Calculated properties

cubic CuHfRhZn [F$\bar{4}$3m, No. 216] was studied in SOGGA (remark: doubtful: it includes the strain energy of another functional's geometry), where its formation energy from the elements equals -0.41 eV per atom.
Within DFT-HSE06, a neutral H interstitial in Pt7Cu5 [Pmm2] (36-atom cell, Cu-rich) (remark: doubtful: it includes the strain energy of another functional's geometry) is found to have a defect formation enthalpy ΔH$_{f}$ of 0.22 eV.